We ran r2SCAN+U+rVV10 on tetragonal CsTl2MnCl5 in I4/mcm, #140 and found that its occupied Mn 3d band center relative to the valence band maximum is -2.84 eV, its Cl 3p electron count per atom (filled states) is 5.6 and its occupied Cl 3p band center relative to the valence band maximum is -1.99 eV. We ran r2SCAN+rVV10 on tetragonal Mg3SnTe4 in I-42m, #121 and found that its occupied Te 5p band center relative to the valence band maximum is -2.84 eV. We ran r2SCAN on triclinic Li6AsS5At in P1, #1 and found that its occupied At 6p band center relative to the valence band maximum is -0.77 eV. We ran r2SCAN+rVV10 on monoclinic Ba2GeSb2 in P21/c, #14 and found that its occupied Sb 5s band center relative to the valence band maximum is -8.56 eV, its Sb 5p electron count per atom (filled states) is 4.3 and its occupied Sb 5p band center relative to the valence band maximum is -1.67 eV. When elpasolite Cs2LiGdBr6 is calculated with r2SCAN+rVV10, the occupied Br 4p band center relative to the valence band maximum is -1.19 eV. We ran r2SCAN+rVV10 on monoclinic SnHCl3 in P21/c, #14 and found that its occupied Cl 3p band center relative to the valence band maximum is -2.34 eV. When monoclinic SrCuSbTe3 in P21/m, #11 is calculated with r2SCAN+rVV10, the occupied Te 5s band center relative to the valence band maximum is -11.41 eV, the Te 5p electron count per atom (filled states) is 4.7 and the occupied Te 5p band center relative to the valence band maximum is -2.88 eV. When orthorhombic NpH2Br6 in Pnnm, #58 is calculated with r2SCAN+rVV10, the occupied Br 4p band center relative to the valence band maximum is -1.89 eV. When rhombohedral CaIn2As2 in R-3m, #166 is calculated with r2SCAN+rVV10, the occupied As 4p band center relative to the valence band maximum is -3.15 eV. When tetragonal Tl4TeCl2 in I-42d, #122 is calculated with r2SCAN+rVV10, the occupied Te 5p band center relative to the valence band maximum is -1.48 eV, the Cl 3p electron count per atom (filled states) is 5.4 and the occupied Cl 3p band center relative to the valence band maximum is -3.17 eV. We ran r2SCAN+U on tetragonal Tl2CuNiCl6 in I4/mmm, #139 and found that its occupied Ni 3d band center relative to the valence band maximum is -3.55 eV, its Cl 3p electron count per atom (filled states) is 5.5 and its occupied Cl 3p band center relative to the valence band maximum is -1.91 eV. When trigonal CsCaUBr6 in P-31c, #163 is calculated with r2SCAN+U, the occupied Br 4p band center relative to the valence band maximum is -3.28 eV. We ran r2SCAN on monoclinic Na2Cu2PuS4 in C2/m, #12 and found that its occupied S 3p band center relative to the valence band maximum is -3.19 eV. When orthorhombic RbGdCdS3 in Cmcm, #63 is calculated with r2SCAN+rVV10, the occupied Cd 4d band center relative to the valence band maximum is -7.77 eV, the S 3p electron count per atom (filled states) is 5.0 and the occupied S 3p band center relative to the valence band maximum is -1.53 eV. We ran r2SCAN on rhombohedral MnCr2HfS6 in R3, #146 and found that its occupied S 3p band center relative to the valence band maximum is -3.25 eV. When Fr2SnTeS2 in C2/m is calculated with r2SCAN+rVV10, the occupied Te 5p band center relative to the valence band maximum is -0.87 eV, the S 3p electron count per atom (filled states) is 4.9 and the occupied S 3p band center relative to the valence band maximum is -1.90 eV. We ran r2SCAN on rhombohedral Ag7PaSe6 in R3, #146 and found that its occupied Se 4p band center relative to the valence band maximum is -2.45 eV. We ran r2SCAN+rVV10 on rhombohedral CsBiSeS in R3m, #160 and found that its occupied Se 4p band center relative to the valence band maximum is -1.43 eV, its S 3p electron count per atom (filled states) is 4.9 and its occupied S 3p band center relative to the valence band maximum is -1.61 eV. We ran r2SCAN on tetragonal ordered GaSb0.5P0.5 in I-42d, #122 and found that its occupied Sb 5p band center relative to the valence band maximum is -2.68 eV, its P 3p electron count per atom (filled states) is 3.7 and its occupied P 3p band center relative to the valence band maximum is -3.57 eV. We ran r2SCAN+rVV10 on monoclinic NaTlCdCl4 in P21/m, #11 and found that its occupied Cl 3p band center relative to the valence band maximum is -1.56 eV. We ran r2SCAN on orthorhombic AuInGeSe3 in Cmcm, #63 and found that its occupied Ge 4s band center relative to the valence band maximum is -7.30 eV, its Ge 4p electron count per atom (filled states) is 2.0, its Se 4p electron count per atom (filled states) is 4.5 and its occupied Se 4p band center relative to the valence band maximum is -2.90 eV. When Pb2SeS in R-3m is calculated with r2SCAN+rVV10, the occupied S 3p band center relative to the valence band maximum is -2.74 eV. We ran r2SCAN+rVV10 on monoclinic Cm2BrCl5 in Pm, #6 and found that its occupied Cl 3p band center relative to the valence band maximum is -1.86 eV. We ran r2SCAN on monoclinic AcCuMgSe3 in P21/m, #11 and found that its occupied Se 4p band center relative to the valence band maximum is -2.85 eV. We ran r2SCAN+rVV10 on monoclinic Cs3NaTh2Te6 in C2/m, #12 and found that its occupied Te 5s band center relative to the valence band maximum is -9.92 eV, its Te 5p electron count per atom (filled states) is 4.8 and its occupied Te 5p band center relative to the valence band maximum is -1.40 eV. When rhombohedral Cd3GeBr8 in R-3m, #166 is calculated with r2SCAN+rVV10, the occupied Br 4p band center relative to the valence band maximum is -2.29 eV. We ran r2SCAN+rVV10 on monoclinic K3InCl6 in P21/c, #14 and found that its occupied Cl 3p band center relative to the valence band maximum is -1.10 eV. We ran r2SCAN+rVV10 on RbPbCuBr4 in P21/m and found that its occupied Cu 3d band center relative to the valence band maximum is -0.76 eV, its Br 4p electron count per atom (filled states) is 5.5 and its occupied Br 4p band center relative to the valence band maximum is -3.08 eV. We ran r2SCAN+rVV10 on WMo2Se2S4 in P3m1 and found that its occupied S 3p band center relative to the valence band maximum is -4.06 eV. When CsSnI2Br perovskite in P4/mmm, #123 is calculated with r2SCAN+rVV10, the occupied I 5p band center relative to the valence band maximum is -3.36 eV, the Br 4p electron count per atom (filled states) is 5.5 and the occupied Br 4p band center relative to the valence band maximum is -3.76 eV. When tetragonal CsTlGeI4 in I4mm, #107 is calculated with r2SCAN+rVV10, the occupied Ge 4s band center relative to the valence band maximum is -7.22 eV, the Ge 4p electron count per atom (filled states) is 2.0, the I 5p electron count per atom (filled states) is 5.3 and the occupied I 5p band center relative to the valence band maximum is -2.25 eV. We ran r2SCAN+rVV10 on cubic CsNa3Pb4Br12 in Im-3, #204 and found that its occupied Br 4p band center relative to the valence band maximum is -2.19 eV.